DFT results

HfBiTe, sheet, two layers, parallel, Te over Hf / rev-vdW-DF2 (remark: doubtful) / WF: 4.78 eV
ZnSnO₃ (zinc metastannate), 2D form, 2L, θ = 0°, O aligned over a deeper O atom / BEEF-vdW / WF: 5.74 eV
SnAsSe₃, 2D form / LDA / WF: 5.33 eV
InSb₂Se, 2D form / rVV10 (remark: doubtful) / WF: 5.52 eV
Mn₂Ga₂Se₅, 2D form, bilayer, parallel stacking, Se over Se / r2SCAN+rVV10 / WF: 4.06 eV
ordered Sn₀.₅Ge₀.₅Te, 2D form, bilayer, one layer rotated by 180°, Sn directly above Ge / mTASK (remark: doubtful) / WF: 4.55 eV
Ni₂SnTe₂, 2D form, bilayer, 180° twist, Te on top of Te / r2SCAN+D3(BJ) / WF: 4.99 eV
MnSeTe, 2D form, bilayer, parallel stacking, Se over Mn / rVV10 (remark: doubtful) / WF: 4.66 eV
Co₂AsTe₂, 2D form / HISS+SOC (remark: doubtful) / WF: 5.27 eV
Mn2SSe2, sheet / HSE12s / WF: 6.09 eV
Ni₃GaTe₂, 2D form / rMS-RPBEl / WF: 4.15 eV
TaS₂ (tantalum disulfide), 2D form, bilayer, 180° twist, S on top of S / r2SCAN+D3(BJ) / WF: 6.07 eV